Calculated properties

Crystal	Space group	Case	Theory	Result
orthorhombic iron cobalt silicide (Fe2Co3Si)	Cmmm	-	DFT (r2SCAN)	D(EF) 0.29 per eV per atom
triclinic BaAu2Te2S6	P-1	-	r2SCAN+rVV10	me* 1.50 mₑ
Sr2ZnPtO6	I4/m	-	DFT (r2SCAN)	Sr 4d partial density of states at the Fermi level per eV per Sr atom 0.072; Zn 3d partial density of states at the Fermi level per eV per Zn atom 0.041; Pt 5d partial density of states at the Fermi level per eV per Pt atom 1.28; O 2p partial density of states at the Fermi level per eV per O atom 0.39
C12H9ClN2O4S	Cc	-	hybrid DFT (HSE06)	computed band-gap energy 3.1 eV
monoclinic La-Rh-Ga compound La4RhGa	C2/c	-	DFT (r2SCAN)	formation energy per atom -0.5 eV per atom
Ta3Ru2	P4/mmm	99Ru Mössbauer spectrum	DFT (r2SCAN)	average isomer shift relative to Ru metal -0.02 mm/s
monoclinic C16H17ClO2Sn	Cc	-	r2SCAN + SOC	electronic band gap at the r2SCAN+SOC level 4.65 eV
orthorhombic Nb-Ru-Rh-Pd compound NbRuRhPd	Pmmm	-	DFT (r2SCAN)	elastic stiffness C11 380 GPa; elastic stiffness C12 214 GPa; elastic stiffness C13 198 GPa; elastic stiffness C22 396 GPa; elastic stiffness C23 173 GPa; elastic stiffness C33 406 GPa
monoclinic Ac(HF)(BF4)2F	P21/m	-	DFT (r2SCAN)	electron DOS effective mass 0.61 mₑ; Nc at room temperature 1.2e+19 cm^-3; CB1–CB2 separation 0.97 eV; mh* 7.2 mₑ; DOS effective mass m*_DOS (holes) 11 mₑ; valence-band effective DOS at room temperature 8.7e+20 cm^-3
monoclinic yttrium nickel sulfide (Y8Ni2S)	C2/m	-	DFT (r2SCAN)	largest sphere-integrated spin magnetic moment 0.14 μB
KNaCuP2O7	P21/c	-	DFT (r2SCAN)	electron DOS effective mass 27 mₑ; Nc at room temperature 3.5e+21 cm^-3; energy offset of the next same-spin conduction band 0.00 eV; DOS effective mass m*_DOS (holes) 26 mₑ; valence-band effective DOS at room temperature 3.4e+21 cm^-3; splitting between the top valence band and the next same-spin band 0.00 eV
tetragonal rubidium thallium lead fluoride (RbTlPbF4)	I4mm	-	r2SCAN shifted to the HSE06 gap	long-wavelength limit of the optical refractive index n∞ 1.81; clamped-ion dielectric permittivity ε(∞) 3.26; optical constant n at 589 nm 1.86; zero-frequency electronic birefringence Δn(0) 0.003; birefringence at 589 nm 0.002; constringence 21
monoclinic C7H9BO3	P21/c	-	r2SCAN + SOC	electronic band gap at the r2SCAN+SOC level 3.85 eV
CsAgPdF6	P312	-	DFT (r2SCAN)	in-plane (ab) electron effective mass 7.6 mₑ; electron m* (∥ c) 18 mₑ
rhombohedral LaYGeS	R3m	-	r2SCAN+rVV10	D(EF) 0.21 per eV per atom
monoclinic NH4HCO2	Pc	-	r2SCAN+rVV10	computed minimum direct band gap 5.09 eV